DFT results

1. Al4P3As (P3m1): PBEsol+D3(BJ) lowest optical-branch frequency at the BZ center (negative for an imaginary mode) 63.49 1/cm, orientationally averaged electronic relative permittivity ε_r,∞ 8.627, directionally averaged long-wavelength refractive index 2.937
2. TiTe3 (P21/m), at 2 GPa: r2SCAN+D3(BJ) lowest optical-branch frequency at the BZ center (negative for an imaginary mode) 38.91 1/cm
3. IrSF (P3m1, no. 156), at 4 GPa: HSE06+D3 lowest optical-branch frequency at the BZ center (negative for an imaginary mode) 274.1 1/cm
4. Sc3Rh2Zn (P4/mmm, no. 123): DFT-HSE06 lowest optical-branch frequency at the BZ center (negative for an imaginary mode) 96.08 1/cm
5. SeTe2 (P1, no. 1), -1% biaxial strain in the (001) plane: rVV10 lowest optical-branch frequency at the BZ center (negative for an imaginary mode) 46.63 1/cm
6. ordered La5Mg0.5Cd0.5 (I4/mmm, no. 139): DFT-r2SCAN lowest optical-branch frequency at the BZ center (negative for an imaginary mode) 37.25 1/cm
7. NbTiMo2 (F-43m): DFT-PBEsol lowest optical-branch frequency at the BZ center (negative for an imaginary mode) 189.9 1/cm, electron-phonon coupling constant λ 0.575, mean free path of electrons at room temperature 5.114 nm
8. Ga2GeSe (I-42d, no. 122), at 4 GPa: PET-OMat-S (machine-learned potential) lowest optical-branch frequency at the BZ center (negative for an imaginary mode) 60.08 1/cm